Computed values

Task: estimate the r²SCAN result for SrCuGe₂ (R3̄m, no. 166).
Answer: calculated energy gap 0.0 eV

Task: estimate the DD-r2SCANH result for CsKAgSb (P2₁/m, no. 11) ((001) in-plane biaxial strain of -3.6%).
Answer: calculated energy gap 1.9 eV

Q: What does HSE give for ordered Ta₀.₇₅Nb₀.₂₅W (Pmm2, no. 25)?
A: The calculated energy gap is 0.0 eV.

Task: estimate the HISS result for Co3Si (P63/mmc) (+1% biaxial strain in the (10-10) plane).
Answer: calculated energy gap 0.0 eV
Experiment gives unstrained Co3Si (phase not stated) a band gap of 0 eV (metallic, no gap).

Q: What does HSE give for ordered Ta₀.₅Nb₁.₅Ru (Amm2, no. 38)?
A: The calculated energy gap is 0.0 eV.

Task: estimate the WC result for LiTiRhPb (F4̄3m, no. 216).
Answer: calculated energy gap 1.0 eV

Q: What does GW (G0W0 from r2SCAN) give for Ag₂SbOF₅ (Imm2, no. 44)?
A: The calculated energy gap is 4.5 eV.

Q: What does MS-PBEl give for TaRhPt (Imm2, no. 44)?
A: The calculated energy gap is 0.0 eV.

Task: estimate the HSE result for Hf2ZnGa5 (Cmmm).
Answer: calculated energy gap 0.0 eV

Task: estimate the HSE result for TiFeCoSi (F4̄3m, no. 216) ((001) in-plane biaxial strain of +1.5%).
Answer: calculated energy gap 0.0 eV

Q: What does PBEsol+D3(BJ) give for Al₂BP₃ (I4̄m2, no. 119) (+4.5% shear deformation between [001] and [110])?
A: The calculated energy gap is 0.5 eV.

Task: estimate the HSE result for SnCl2 (P21/m).
Answer: calculated energy gap 3.8 eV
When SnCl2 (Pnma) is measured, the band gap is 3.9 eV.